Q: What does r²SCAN+rVV10 give for free-standing monolayer h-BN with a four-atom hole (one N and its three neighbours) whose 6 rim atoms each carry one H, plus one adsorbed Ga atom (where it lands)?
A: The shortest Ga-H distance is 2.72 Å.